Formula	Symmetry	Case	Theory	Remark	Result
Hf2ZrSnSe8	P3m1	-	r2SCAN+D3(BJ)	without LO-TO splitting	maximum zone-center phonon frequency (no LO-TO splitting) 267 1/cm
Ca4AsSe2Cl	I4/mmm	-	MACE-MPA-0 (machine-learned potential)	-	compression modulus 44 GPa
Al5AsSb4	R3m	at 1 GPa	mBEEF	-	calculated smallest valence-to-conduction band gap at the same k-point 0.969 eV
Mg2Zn2SnPbO8	C2/m	-	r2SCAN	-	formation enthalpy -1.9 eV/atom
Bi2YLa	R-3m	(10-10) plane strained biaxially by -1%	MACE-MPA-0 (machine-learned potential)	-	cell volume per atom 34 Å3/atom
tungsten diboride (WB2)	R-3m	-	HSE06	-	DOS within ~0.2 eV of E_F 0.086 states/eV per atom
Sc2SbS	R-3m	-	PET-OMat-S (machine-learned potential)	-	formation enthalpy -1.4 eV/atom
ZnCdMgS3	Cm	-	r2SCAN	-	a-axis lattice constant 13.23 angstrom; length of lattice vector b 3.973 angstrom; length of lattice vector c 5.657 angstrom; density 3.683 g/cm^3; average nearest-neighbor distance 2.391 angstrom; cell angle beta (conventional cell) 115.3 degrees
Lu2Hf2O7	C2/m	-	PBEsol	without LO-TO splitting	maximum zone-center phonon frequency (no LO-TO splitting) 870 1/cm
AgSb2Sn	P4mm	-	r2SCAN	-	cell volume per atom 25 Å3/atom
ordered LaTe0.5S0.5	R3m	-	PET-MAD-S 1.6 (machine-learned potential)	-	elastic stiffness constant C44 48.53 GPa; VRH Poisson's ratio 0.258; longitudinal wave velocity of the polycrystalline aggregate 4.364 km/s; transverse sound velocity v_t of the polycrystalline aggregate 2.493 km/s; Debye temperature from elastic constants 266.2 K
NiSrSi3	Fmm2	-	MACE-MPA-0 (machine-learned potential)	-	highest Γ-point phonon frequency of the simulation cell 331.9 1/cm
PbSWO6	P3	-	SevenNet-0 (machine-learned potential)	-	lowest zone-centre optic mode frequency (negative when imaginary) 45.13 1/cm
Tl3PS3	R3m	-	optB88-vdW	-	harmonic mean of the directional hole effective masses 0.667 mₑ
AgLaOSe	P4/nmm	ε_[001] = +2%, uniaxial	r2SCAN+D3(BJ)-ATM	-	calculated bandgap 1.7 eV
BaSrCaWO6	Cm	-	r2SCAN	-	average distance between Ba and its 12 nearest neighbours 2.961 angstrom; average distance between Sr and its 12 nearest neighbours 2.954 angstrom
ordered Mg0.4Cd0.4Hg0.2Se0.2Te0.8	Cm	(010) plane strained biaxially by -3%	SCAN+rVV10	-	E(ε) − E(0) 12.91 meV/atom; ⟨σ_∥⟩ (tension positive) -1.959 GPa
Mg3In2Se6	R3	-	PET-OMat-S+D3(BJ) (machine-learned potential)	-	elastic stiffness constant C44 13.78 GPa; highest Γ-point phonon frequency of the simulation cell 336.9 1/cm; VRH Poisson's ratio 0.310; longitudinal wave velocity of the polycrystalline aggregate 3.522 km/s; transverse sound velocity v_t of the polycrystalline aggregate 1.848 km/s; Debye temperature from elastic constants 204.2 K
Nb2Pd3O8	P-1	-	r2SCAN	-	calculated smallest valence-to-conduction band gap at the same k-point 0.815 eV
CdRb2GeS4	I-4	in the unit cell of K2CdGeS4	r2SCAN	-	low-frequency dielectric constant 9
Ti2Hf2CN3	P4mm	-	PET-OMat-S (machine-learned potential)	-	shear modulus (VRH average) 157.7 GPa; E_VRH 390.2 GPa; elastic stiffness constant C11 485.2 GPa; elastic stiffness constant C12 183.7 GPa; elastic stiffness constant C13 119.5 GPa; elastic stiffness constant C33 426.3 GPa
Zn4BeSSe4	R3m	-	HSE06	-	calculated smallest valence-to-conduction band gap at the same k-point 2.741 eV; harmonic mean of the directional hole effective masses 0.345 mₑ
Al2CoRu	Cmmm	-	r2SCAN+rVV10	-	DOS within ~0.2 eV of E_F 0.519 states/eV per atom
Cs2GaF5	P4/mmm	-	PBEsol+D3(BJ)	-	harmonic mean of the directional hole effective masses 3.949 mₑ